Relaxed structures from a DFT study of interstitial O near the interface of ZrO2/SiO2 on Si(001)

They can include metastable forms and reference structures, such as a clean host or a free molecule. Learned potentials proposed many of the starting structures, and made any amorphous part.

A periodic cell (H4O131Si122Zr33, charge -2), relaxed in r2SCAN:
290
Lattice="10.8885 0 0 0 10.8885 0 1.0815 -0.3679 38.1182" pbc="T T T"
O 2.882 2.714 0.197
Si 4.055 3.847 0.308
O 8.342 8.098 0.253
Si 9.478 9.262 0.29
Si 1.613 1.721 0.446
Si 2.018 7.032 0.393
Si 7.215 6.962 0.528
Si 4.129 9.369 0.451
Si 7.529 1.785 0.583
Si 9.207 3.564 0.637
Si 2.851 0.036 1.642
Si 0.266 8.138 1.567
Si 8.504 0.01 1.742
Si 5.7 2.771 1.678
Si 3.048 5.45 1.744
Si 8.329 5.37 1.825
Si 5.657 8.183 1.785
Si 0.125 2.748 1.89
Si 4.302 1.361 3.003
Si 9.813 6.778 3.024
Si 1.558 9.511 3.028
Si 1.59 4.14 3.102
Si 7.064 9.559 3.083
Si 9.809 1.275 3.226
Si 6.955 4.084 3.191
Si 4.365 6.783 3.159
Si 5.658 0.01 4.419
Si 2.959 2.719 4.408
Si 8.435 8.148 4.402
Si 2.941 8.169 4.419
Si 8.378 2.686 4.475
Si 0.244 5.471 4.472
Si 0.286 10.815 4.524
Si 5.672 5.447 4.566
Si 1.639 1.348 5.821
Si 7.015 1.34 5.82
Si 4.283 4.058 5.838
Si 9.768 4.067 5.809
Si 1.602 6.822 5.817
Si 7.09 6.813 5.838
Si 4.318 9.518 5.798
Si 9.77 9.474 5.832
Si 2.984 -0.009 7.194
Si 8.399 -0.028 7.153
Si 0.248 2.702 7.17
Si 5.67 2.706 7.175
Si 2.945 5.449 7.175
Si 8.427 5.423 7.197
Si 0.242 8.133 7.2
Si 5.696 8.166 7.176
Si 9.754 1.332 8.523
Si 1.599 4.086 8.531
Si 7.037 4.053 8.537
Si 4.335 6.781 8.539
Si 1.609 9.499 8.539
Si 7.068 9.517 8.544
Si 4.352 1.348 8.559
Si 9.785 6.774 8.572
Si 11.096 -0.056 9.876
Si 5.737 -0.002 9.908
Si 8.382 2.679 9.901
Si 2.996 2.752 9.873
Si 5.695 5.414 9.909
Si 11.133 5.407 9.929
Si 8.411 8.14 9.914
Si 2.991 8.155 9.904
Si 1.604 1.35 11.113
Si 4.407 9.509 11.244
Si 7.065 1.326 11.342
Si 4.366 4.06 11.314
Si 9.718 4.051 11.251
Si 1.624 6.786 11.258
Si 7.05 6.776 11.273
Si 9.744 9.492 11.312
Si 3.025 0.072 12.443
Si 11.093 2.612 12.476
Si 3.008 5.467 12.63
Si 11.144 8.126 12.631
Si 8.365 -0.088 12.743
Si 5.723 2.697 12.728
Si 8.391 5.428 12.657
Si 5.746 8.149 12.669
Si 1.558 4.011 13.734
Si 1.728 9.568 13.749
Si 4.317 1.286 14.011
Si 9.828 1.261 13.971
Si 9.794 6.771 14.03
Si 4.324 6.858 14.05
Si 7.065 4.08 14.114
Si 7.057 9.43 14.225
Si 2.637 2.508 15.121
Si 0.617 0.117 15.194
Si 11.01 5.133 15.17
Si 3.325 8.681 15.202
Si 8.786 2.896 15.258
Si 5.125 10.339 15.286
Si 5.887 5.736 15.39
O 1.596 1.35 15.62
Si 8.312 7.804 15.576
O 9.934 3.988 15.677
O 7.098 6.742 15.821
H 0.976 5.727 16.213
O 2.969 3.393 16.432
O 8.231 2.115 16.571
O 2.497 8.437 16.61
O 11.288 10.139 16.559
H 5.389 -0.138 16.694
O 5.095 5.441 16.777
O 8.98 8.067 17.04
Si 1.38 9.231 17.52
O 6.296 3.381 17.699
O 10.116 5.845 17.9
Si 7.779 2.759 18.009
Si 2.52 3.372 18.009
Si 5.272 4.554 18.126
O 1.03 3.967 18.207
Si 9.891 7.388 18.268
O 11.314 8.189 18.276
O 8.939 3.785 18.412
O 2.668 1.844 18.475
O 2.251 10.141 18.525
O 3.781 4.192 18.668
Si 10.44 4.417 18.887
O 7.455 1.605 19.06
O 6.049 5.358 19.295
Si 2.141 0.627 19.4
O 0.605 0.851 19.747
O 9.133 7.715 19.702
O 6.824 10.183 20.097
O 10.444 3.051 20.193
O 10.603 5.39 20.206
Si 7.607 0.709 20.391
O 3.061 0.564 20.728
O 9.183 0.577 20.69
Si 10.53 1.484 20.937
Si 6.328 5.154 20.878
Si 9.275 7.991 21.303
Zr 6.001 8.821 21.274
O 7.792 4.699 21.368
O 5.199 4.13 21.473
O 6.179 6.644 21.503
O 6.966 1.399 21.706
Zr 9.848 4.461 21.748
O 3.214 5.815 21.727
O 10.253 9.163 21.702
O 4.121 8.301 21.962
O 7.83 8.432 22.01
O 2.703 3.216 22.11
O 11.472 0.593 22.245
Si 3.798 4.385 22.217
O 1.53 7.815 22.163
O 10.032 2.454 22.328
O 9.48 6.66 22.268
Si 2.978 7.251 22.425
Zr 2.848 1.105 22.628
O 5.561 10.198 22.627
Zr 0.701 9.401 23.12
O 11.32 4.905 23.184
Zr 7.543 6.531 23.257
O 2.656 10.047 23.342
Zr 6.5 0.918 23.568
O 4.697 1.855 23.608
O 3.812 4.559 23.886
O 6.407 4.961 23.929
O 1.647 1.935 24.029
O 8.836 4.867 24.022
Zr 10.439 1.626 24.099
O 3.28 7.219 24.096
O 5.852 7.569 24.101
O 8.353 1.941 24.215
Zr 4.449 9.214 24.176
Zr 1.801 3.934 24.298
Zr 10.364 6.146 24.681
O 11.445 7.943 24.695
O 8.599 7.455 24.794
O 10.657 10.611 24.762
O 6.174 10.174 24.98
Zr 7.511 3.63 25.134
Zr 4.994 5.942 25.078
O 3.68 0.311 25.31
O 10.921 3.187 25.406
O 1.283 5.567 25.548
O 6.442 1.726 25.611
Zr 4.421 2.213 25.743
O 2.667 3.159 26.099
O 5.547 4.049 26.106
Zr 2.083 7.372 26.081
O 3.695 8.757 26.116
O 6.619 6.327 26.458
O 3.684 6.044 26.621
O 9.731 6.088 26.633
O 8.56 9.808 26.556
Zr 6.77 -0.173 26.822
Zr 8.242 7.617 26.791
Zr 10.488 10.425 26.857
O 1.437 0.814 27.019
O 1.264 9.163 27.003
Zr 3.022 10.478 27.045
O 9.88 1.472 27.125
O 7.955 3.775 27.063
Zr 0.909 2.769 27.257
O 4.663 0.981 27.517
O 6.441 8.907 27.697
Zr 6.437 4.936 28.001
O 9.941 8.033 28.083
O 1.785 6.88 28.177
O 7.231 1.163 28.312
O 10.341 3.966 28.329
Zr 8.855 2.508 28.524
O 2.165 3.835 28.508
Zr 3.3 5.529 28.621
O 4.832 3.742 28.675
O 7.997 6.211 28.652
Zr 9.935 5.939 28.784
O 5.151 6.46 28.987
O 2.789 9.632 29.047
O 10.589 10.388 29.009
Zr 11.682 8.561 29.113
Zr 5.543 1.906 29.322
Zr 5.755 8.373 29.532
O 0.842 1.921 29.555
O 7.25 3.477 29.563
O 5.365 10.524 29.846
O 3.669 1.522 30.072
O 10.959 7.022 30.27
Zr 2.316 3.008 30.371
O 9.186 1.864 30.452
O 2.836 5.18 30.556
O 7.364 8.237 30.568
Zr 10.842 0.52 30.747
Zr 3.554 10.371 30.699
O 9.505 4.635 30.967
O 4.435 8.51 31.129
O 0.922 9.412 31.053
O 5.814 2.498 31.439
Zr 7.879 3.262 31.551
O 1.906 0.906 31.822
O 1.034 3.71 31.884
Si 7.666 8.45 32.135
Si 10.548 4.52 32.173
O 3.502 3.431 32.256
O 7.043 4.965 32.28
Zr 11.122 7.925 32.303
O 9.128 7.912 32.441
O 9.841 0.086 32.478
O 2.383 7.262 32.467
O 7.397 9.997 32.519
Zr 2.49 5.223 32.637
Si 4.808 2.624 32.705
O 11.191 5.862 32.799
O 7.801 1.751 32.863
O 3.161 9.876 32.931
O 6.491 7.621 32.983
Si 8.374 0.274 33.117
O 4.216 1.165 33.131
Si 2.706 0.517 33.192
O 4.716 5.971 33.199
Zr 4.053 8.004 33.168
O 9.784 3.62 33.328
Si 6.361 5.97 33.304
O 5.423 3.329 34.055
O 11.184 8.731 34.15
O 1.897 0.812 34.533
O 2.385 5.225 34.628
O 7.184 5.851 34.722
O 8.247 0.081 34.75
Si 9.987 3.462 34.962
O 3.388 7.641 35.057
O 11.506 2.909 35.345
O 8.799 2.523 35.509
O 9.63 4.926 35.549
O 9.242 7.483 35.479
O 3.481 2.558 35.576
Si 5.108 2.81 35.572
Si 2.416 6.47 35.648
Si 10.743 8.149 35.571
O 6.199 1.589 35.746
Si 1.951 1.972 35.663
Si 8.473 6.072 35.687
Si 7.812 1.256 35.762
O 11.804 7 35.986
O 5.441 3.81 36.831
O 10.791 9.238 36.822
O 1.876 1.26 37.129
O 2.859 5.881 37.113
O 7.843 6.01 37.194
O 8.153 0.77 37.266
H 10.794 3.636 37.443
H 5.866 9.57 37.362
O 4.134 7.861 38.099

A periodic cell (H4O131Si122Zr33), relaxed in r2SCAN:
290
Lattice="10.8885 0 0 0 10.8885 0 1.0815 -0.3679 38.1182" pbc="T T T"
O 2.874 2.758 0.155
O 8.338 8.138 0.216
Si 4.055 3.883 0.291
Si 9.479 9.296 0.284
Si 1.614 1.759 0.433
Si 2.024 7.072 0.397
Si 4.123 9.409 0.429
Si 7.22 6.996 0.516
Si 7.535 1.826 0.583
Si 9.209 3.609 0.618
Si 2.853 0.08 1.627
Si 0.267 8.181 1.561
Si 8.51 0.053 1.735
Si 5.7 2.815 1.664
Si 3.059 5.492 1.736
Si 8.337 5.415 1.814
Si 5.657 8.227 1.76
Si 0.128 2.797 1.87
Si 4.299 1.411 2.99
Si 9.811 6.828 3.016
Si 1.557 9.565 3.017
Si 1.59 4.191 3.088
Si 4.369 6.836 3.148
Si 7.059 9.607 3.065
Si 9.811 1.33 3.213
Si 6.954 4.136 3.176
Si 5.659 0.066 4.403
Si 2.961 2.775 4.394
Si 2.942 8.226 4.406
Si 8.434 8.205 4.388
Si 0.288 -0.013 4.513
Si 8.379 2.743 4.461
Si 0.247 5.527 4.459
Si 5.678 5.504 4.554
Si 1.639 1.412 5.809
Si 7.011 1.401 5.806
Si 4.284 4.12 5.823
Si 9.765 4.131 5.796
Si 1.599 6.884 5.805
Si 7.09 6.876 5.826
Si 9.766 9.538 5.816
Si 4.316 9.582 5.784
Si 8.397 0.04 7.138
Si 2.985 0.061 7.183
Si 0.249 2.772 7.155
Si 5.671 2.773 7.164
Si 2.946 5.514 7.158
Si 8.429 5.493 7.186
Si 0.238 8.202 7.186
Si 5.696 8.234 7.161
Si 9.752 1.407 8.502
Si 7.038 4.128 8.524
Si 1.598 4.16 8.518
Si 4.331 6.853 8.518
Si 1.604 9.572 8.523
Si 7.062 9.591 8.53
Si 4.347 1.424 8.551
Si 9.778 6.854 8.565
Si 11.092 0.025 9.855
Si 5.733 0.074 9.896
Si 2.99 2.832 9.868
Si 8.39 2.759 9.883
Si 5.689 5.492 9.89
Si 11.14 5.495 9.912
Si 2.991 8.23 9.883
Si 8.4 8.222 9.91
Si 1.596 1.426 11.103
Si 9.73 4.141 11.229
Si 1.629 6.872 11.249
Si 4.396 9.585 11.228
Si 7.064 1.413 11.316
Si 4.361 4.153 11.304
Si 7.024 6.86 11.263
Si 9.739 9.588 11.296
Si 3.015 0.143 12.429
Si 11.103 2.709 12.467
Si 8.385 5.514 12.619
Si 3.018 5.572 12.637
Si 11.151 8.23 12.605
Si 8.362 0.017 12.726
Si 5.722 2.782 12.699
Si 5.715 8.231 12.674
Si 1.595 4.087 13.734
Si 1.706 9.673 13.765
Si 4.325 1.361 13.973
Si 9.799 1.399 13.958
Si 9.781 6.878 13.97
Si 7.058 4.175 14.078
Si 4.293 6.971 14.104
Si 7.035 9.542 14.193
Si 2.689 2.583 15.118
Si 10.99 5.223 15.07
Si 0.593 0.279 15.154
Si 8.749 3.017 15.27
Si 3.281 8.819 15.265
Si 5.116 10.441 15.289
Si 5.923 5.834 15.357
Si 8.301 7.933 15.502
O 1.606 1.471 15.63
O 9.901 4.121 15.672
O 7.128 6.842 15.805
H 0.918 5.84 16.133
O 3.133 3.348 16.487
O 8.183 2.209 16.588
O 11.217 10.362 16.555
H 5.396 -0.009 16.687
O 2.435 8.679 16.704
O 5.237 5.452 16.782
O 8.964 8.23 16.988
Si 1.32 9.533 17.551
O 6.135 3.241 17.819
Si 7.515 2.436 18.037
Si 2.63 3.504 18.019
O 10.431 6.26 18.012
O 1.133 4.132 18.073
Si 5.318 4.6 18.137
O 9.176 4.215 18.239
Si 9.854 7.747 18.265
O 11.189 8.639 18.423
O 2.147 10.456 18.58
O 3.801 4.415 18.684
Si 10.675 4.812 18.666
O 2.681 2.096 18.773
O 7.126 1.133 18.873
O 8.687 3.087 19.032
O 6.172 5.332 19.297
Si 2.09 0.84 19.574
O 8.99 7.77 19.661
O 11.429 1.189 19.926
O 6.616 9.871 20.092
Si 7.432 0.385 20.274
O 10.776 4.809 20.258
O 9.057 0.258 20.4
O 2.925 0.565 20.923
Si 6.37 5.111 20.882
Si 10.33 0.987 21.073
Si 9.187 7.983 21.266
O 7.792 4.575 21.392
O 5.234 4.096 21.468
O 6.252 6.605 21.515
Zr 5.9 8.704 21.476
O 10.354 8.965 21.593
O 7.001 1.1 21.652
O 3.206 5.71 21.762
O 10.003 2.386 21.896
Zr 9.762 4.43 21.869
O 4.006 8.202 21.944
O 9.373 6.577 22.11
O 7.84 8.495 22.114
O 2.831 3.097 22.241
Si 3.866 4.322 22.271
O 1.441 7.584 22.301
O 10.953 0.251 22.39
Si 2.93 7.125 22.484
O 5.22 10.305 22.671
Zr 3.165 0.971 22.841
O 11.3 4.764 23.213
Zr 11.505 9.194 23.212
Zr 7.589 6.542 23.323
O 2.504 9.914 23.389
Zr 6.548 0.813 23.596
O 4.887 1.95 23.691
O 1.587 1.744 23.822
O 3.848 4.553 23.926
O 6.447 4.972 23.937
Zr 10.404 1.498 24.028
O 8.379 1.949 24.044
O 8.866 4.811 24.002
O 5.844 7.597 24.012
O 3.294 7.162 24.148
Zr 1.844 3.766 24.244
Zr 4.372 9.172 24.246
Zr 10.407 5.98 24.826
O 8.667 7.378 24.837
O 11.41 7.807 24.809
O 10.607 10.573 24.838
O 6.225 10.105 24.955
Zr 7.508 3.576 25.122
Zr 5.014 5.925 25.079
O 3.708 0.273 25.179
O 10.968 3.045 25.339
O 6.582 1.636 25.64
O 1.359 5.429 25.569
Zr 4.536 2.184 25.846
O 2.698 2.98 26.001
O 5.583 3.987 26.055
Zr 2.107 7.269 26.142
O 3.706 8.71 26.162
O 6.651 6.273 26.441
O 3.739 5.979 26.633
O 8.576 9.728 26.602
O 9.756 5.972 26.705
Zr 6.784 -0.256 26.852
Zr 8.273 7.557 26.86
Zr 10.493 10.375 26.919
O 1.452 0.753 27.003
O 7.985 3.724 27.031
O 1.275 9.1 27.013
Zr 3.017 10.433 27.04
O 9.904 1.428 27.151
Zr 0.916 2.704 27.253
O 4.708 0.848 27.473
O 6.459 8.81 27.697
Zr 6.477 4.881 28.009
O 9.966 7.94 28.12
O 1.852 6.822 28.198
O 7.261 1.096 28.32
O 10.377 3.908 28.33
O 2.235 3.728 28.455
Zr 8.88 2.46 28.55
O 4.889 3.625 28.584
Zr 3.343 5.438 28.643
O 8.004 6.169 28.668
Zr 9.943 5.861 28.888
O 5.194 6.36 28.998
O 2.801 9.635 29.015
O 10.596 10.319 29.034
Zr 0.827 8.502 29.137
Zr 5.595 1.834 29.367
O 0.855 1.859 29.528
O 7.284 3.442 29.559
Zr 5.771 8.301 29.551
O 5.399 10.48 29.844
O 3.698 1.477 30.037
O 11.022 6.958 30.282
Zr 2.318 2.939 30.374
O 9.22 1.839 30.463
O 2.849 5.088 30.536
O 7.387 8.2 30.562
Zr 3.576 10.331 30.695
Zr 10.868 0.47 30.774
O 9.54 4.638 30.92
O 4.423 8.457 31.088
O 0.958 9.367 31.055
O 5.831 2.479 31.424
Zr 7.906 3.234 31.582
O 1.933 0.877 31.799
O 1.036 3.668 31.87
Si 7.694 8.406 32.136
O 3.506 3.374 32.248
Si 10.564 4.5 32.153
O 7.062 4.939 32.262
Zr 11.159 7.891 32.342
O 9.16 7.862 32.415
O 9.857 0.058 32.483
O 2.409 7.206 32.452
O 7.428 9.951 32.517
Si 4.825 2.586 32.703
Zr 2.511 5.172 32.666
O 7.8 1.702 32.837
O 11.213 5.823 32.802
O 3.173 9.837 32.898
O 6.5 7.583 32.96
Si 8.384 0.234 33.13
O 4.25 1.109 33.088
Si 2.731 0.482 33.184
O 4.729 5.929 33.184
Zr 4.069 7.962 33.179
O 9.75 3.604 33.275
Si 6.376 5.933 33.301
O 5.442 3.303 34.034
O 11.2 8.728 34.145
O 1.917 0.788 34.511
O 2.401 5.21 34.633
O 7.197 5.829 34.709
O 8.245 0.063 34.755
Si 9.979 3.447 34.929
O 3.394 7.618 35.032
O 11.504 2.889 35.273
O 9.251 7.478 35.445
O 8.785 2.515 35.456
O 3.484 2.553 35.522
O 9.641 4.92 35.495
Si 1.954 1.964 35.638
Si 5.112 2.804 35.568
Si 10.745 8.152 35.577
O 6.195 1.575 35.732
Si 8.489 6.065 35.678
Si 2.418 6.459 35.66
Si 7.808 1.249 35.764
O 11.804 6.991 35.958
O 5.445 3.824 36.8
O 10.805 9.25 36.803
O 1.875 1.28 37.107
O 2.865 5.897 37.119
O 7.869 6.012 37.18
O 8.165 0.795 37.265
H 5.853 9.61 37.334
H 10.78 3.668 37.41
O 4.125 7.903 38.068

A periodic cell (H4O131Si122Zr33), relaxed in r2SCAN:
290
Lattice="10.8885 0 0 0 10.8885 0 1.0815 -0.3679 38.1182" pbc="T T T"
O 2.865 2.742 0.158
O 8.327 8.124 0.219
Si 4.045 3.866 0.298
Si 9.469 9.281 0.29
Si 1.603 1.744 0.431
Si 2.011 7.055 0.399
Si 4.11 9.394 0.436
Si 7.209 6.982 0.516
Si 7.523 1.81 0.584
Si 9.195 3.591 0.623
Si 2.836 0.063 1.631
Si 0.252 8.16 1.565
Si 8.493 0.034 1.738
Si 5.686 2.793 1.669
Si 3.042 5.472 1.74
Si 8.319 5.396 1.817
Si 5.642 8.207 1.764
Si 0.114 2.776 1.872
Si 4.282 1.391 2.994
Si 9.794 6.807 3.02
Si 1.54 9.545 3.021
Si 1.572 4.17 3.092
Si 7.043 9.587 3.07
Si 9.795 1.309 3.217
Si 6.937 4.116 3.179
Si 4.352 6.816 3.151
Si 5.639 0.042 4.407
Si 2.941 2.751 4.399
Si 2.923 8.203 4.41
Si 8.414 8.181 4.393
Si 0.268 -0.037 4.518
Si 8.359 2.721 4.465
Si 0.225 5.503 4.464
Si 5.656 5.48 4.558
Si 1.618 1.387 5.815
Si 6.991 1.378 5.809
Si 4.262 4.095 5.828
Si 9.743 4.107 5.802
Si 1.578 6.86 5.809
Si 7.068 6.851 5.83
Si 9.745 9.513 5.822
Si 4.295 9.557 5.79
Si 8.372 0.013 7.142
Si 2.962 0.033 7.189
Si 0.224 2.744 7.16
Si 5.648 2.746 7.169
Si 2.92 5.487 7.162
Si 8.403 5.466 7.193
Si 0.216 8.175 7.193
Si 5.673 8.207 7.166
Si 9.727 1.377 8.507
Si 1.57 4.133 8.523
Si 7.01 4.099 8.532
Si 4.304 6.824 8.521
Si 1.58 9.544 8.532
Si 7.038 9.564 8.535
Si 4.324 1.396 8.557
Si 9.754 6.824 8.57
Si 5.706 0.043 9.903
Si 11.066 -0.004 9.864
Si 8.363 2.726 9.888
Si 2.961 2.801 9.87
Si 5.655 5.462 9.896
Si 11.108 5.461 9.922
Si 2.963 8.194 9.891
Si 8.377 8.195 9.912
Si 1.569 1.399 11.114
Si 9.699 4.101 11.241
Si 4.366 9.553 11.232
Si 7.04 1.379 11.324
Si 4.32 4.122 11.31
Si 1.597 6.837 11.258
Si 6.998 6.833 11.257
Si 9.716 9.555 11.305
Si 2.979 0.104 12.436
Si 11.077 2.675 12.489
Si 8.345 5.48 12.615
Si 11.123 8.194 12.618
Si 8.345 -0.015 12.738
Si 5.684 2.748 12.694
Si 2.969 5.527 12.654
Si 5.693 8.201 12.669
Si 1.544 4.052 13.783
Si 1.676 9.637 13.786
Si 4.293 1.325 13.969
Si 9.792 1.351 13.985
Si 9.745 6.832 13.967
Si 7.008 4.145 14.07
Si 4.262 6.939 14.086
Si 7.016 9.505 14.193
Si 2.661 2.531 15.134
Si 10.919 5.185 15.12
Si 0.575 0.218 15.213
Si 8.7 2.979 15.243
Si 3.284 8.788 15.255
Si 5.103 10.413 15.281
Si 5.862 5.802 15.36
Si 8.264 7.877 15.493
O 1.593 1.414 15.679
O 9.814 4.096 15.722
O 7.081 6.798 15.789
H 0.822 5.825 16.192
O 8.072 2.161 16.524
O 3.143 3.318 16.478
O 11.21 10.265 16.601
H 5.373 -0.039 16.683
O 2.486 8.644 16.715
O 5.155 5.484 16.795
O 8.931 8.13 16.983
Si 1.302 9.385 17.569
O 5.953 3.199 17.73
Si 7.419 2.572 17.936
Si 2.652 3.422 18.017
O 10.075 5.961 18.02
O 1.203 4.124 18.106
Si 5.248 4.598 18.13
Si 9.798 7.549 18.235
O 11.233 8.298 18.29
O 9.713 3.305 18.48
O 8.327 3.805 18.587
O 2.699 1.959 18.67
O 3.766 4.359 18.73
Si 10.692 4.635 18.714
O 2.027 10.297 18.689
O 7.264 1.338 18.927
O 6.143 5.305 19.275
Si 2.096 0.768 19.568
O 9.004 7.747 19.659
O 0.588 1.229 19.95
O 6.647 9.996 20.057
Si 7.486 0.495 20.28
O 10.817 4.91 20.286
O 9.1 0.303 20.419
O 2.968 0.558 20.908
Si 6.407 5.131 20.859
Si 10.37 1.032 21.085
O 7.841 4.592 21.343
Si 9.218 8.008 21.252
Zr 5.95 8.764 21.408
O 5.284 4.124 21.485
O 6.31 6.64 21.473
O 10.393 8.989 21.561
O 7.046 1.179 21.669
O 3.256 5.739 21.749
O 10.044 2.436 21.894
Zr 9.799 4.485 21.883
O 4.074 8.23 21.953
O 9.397 6.624 22.134
O 7.865 8.547 22.081
O 2.865 3.124 22.223
Si 3.904 4.347 22.264
O 1.498 7.628 22.267
O 10.977 0.28 22.399
Si 2.981 7.154 22.468
O 5.293 10.318 22.648
Zr 3.188 1.004 22.827
O 11.341 4.815 23.222
Zr 11.543 9.216 23.189
Zr 7.604 6.586 23.326
O 2.54 9.944 23.369
Zr 6.584 0.843 23.596
O 4.913 1.968 23.681
O 1.616 1.78 23.812
O 3.875 4.574 23.92
O 6.48 5.001 23.927
Zr 10.434 1.521 24.039
O 8.895 4.844 23.999
O 5.88 7.611 24.03
O 8.415 1.977 24.052
O 3.327 7.183 24.135
Zr 1.874 3.799 24.245
Zr 4.413 9.191 24.218
Zr 10.431 6.015 24.828
O 8.692 7.412 24.841
O 11.447 7.831 24.785
O 10.641 10.593 24.837
O 6.247 10.128 24.952
Zr 7.538 3.605 25.119
Zr 5.043 5.943 25.077
O 3.731 0.301 25.164
O 10.998 3.074 25.338
O 6.608 1.66 25.635
O 1.383 5.456 25.578
Zr 4.561 2.203 25.837
O 2.726 3.006 25.999
O 5.61 4.009 26.045
Zr 2.139 7.295 26.132
O 3.734 8.736 26.139
O 6.68 6.287 26.441
O 3.767 6.004 26.629
O 8.599 9.751 26.602
O 9.777 5.996 26.706
Zr 6.804 -0.237 26.849
Zr 8.294 7.581 26.864
Zr 10.517 10.395 26.914
O 1.477 0.774 26.996
O 8.01 3.744 27.03
O 1.299 9.118 27.003
Zr 3.042 10.453 27.023
O 9.928 1.45 27.143
Zr 0.94 2.725 27.251
O 4.732 0.863 27.463
O 6.481 8.828 27.694
Zr 6.501 4.898 28.008
O 9.988 7.962 28.12
O 1.882 6.847 28.193
O 7.283 1.114 28.317
O 10.4 3.926 28.329
Zr 8.903 2.477 28.547
O 2.258 3.747 28.452
O 4.912 3.64 28.574
Zr 3.364 5.458 28.637
O 8.025 6.187 28.671
Zr 9.963 5.878 28.886
O 5.215 6.377 28.996
O 2.825 9.654 29.004
O 10.621 10.339 29.028
Zr 0.851 8.519 29.131
Zr 5.615 1.851 29.363
O 0.873 1.877 29.522
Zr 5.785 8.319 29.547
O 7.305 3.456 29.557
O 5.418 10.496 29.84
O 3.716 1.495 30.03
O 11.045 6.974 30.278
Zr 2.336 2.957 30.369
O 9.241 1.854 30.459
O 2.869 5.105 30.531
O 7.4 8.21 30.558
Zr 3.592 10.347 30.688
Zr 10.887 0.486 30.768
O 9.555 4.654 30.919
O 0.98 9.383 31.05
O 4.437 8.474 31.085
O 5.847 2.494 31.423
Zr 7.923 3.247 31.579
O 1.95 0.893 31.792
O 1.052 3.685 31.865
Si 7.708 8.416 32.131
O 3.521 3.388 32.242
Si 10.579 4.515 32.152
O 7.074 4.95 32.257
Zr 11.173 7.908 32.338
O 9.174 7.873 32.408
O 9.872 0.065 32.474
O 2.422 7.222 32.45
O 7.441 9.962 32.508
Si 4.839 2.6 32.7
Zr 2.527 5.187 32.659
O 7.817 1.712 32.831
O 11.227 5.839 32.799
O 3.187 9.851 32.895
O 6.514 7.594 32.957
Si 8.4 0.243 33.123
O 4.263 1.123 33.085
Si 2.744 0.495 33.178
O 4.74 5.943 33.175
Zr 4.08 7.976 33.179
O 9.765 3.616 33.272
Si 6.387 5.944 33.296
O 5.449 3.315 34.037
O 11.203 8.736 34.147
O 1.923 0.797 34.502
O 2.414 5.214 34.626
O 8.258 0.069 34.747
O 7.202 5.834 34.704
Si 9.988 3.452 34.927
O 3.405 7.621 35.032
O 11.512 2.896 35.273
O 9.255 7.479 35.445
O 8.793 2.518 35.452
O 3.49 2.552 35.523
O 9.647 4.923 35.496
Si 1.959 1.966 35.636
Si 5.118 2.804 35.567
Si 10.749 8.152 35.575
O 6.203 1.577 35.722
Si 8.492 6.066 35.677
Si 2.427 6.461 35.656
Si 7.817 1.251 35.758
O 11.812 6.993 35.95
O 5.445 3.814 36.81
O 10.803 9.241 36.811
O 1.873 1.274 37.101
O 2.862 5.888 37.114
O 7.865 6.006 37.175
O 8.166 0.791 37.257
H 5.84 9.597 37.343
H 10.764 3.647 37.414
O 4.111 7.888 38.077
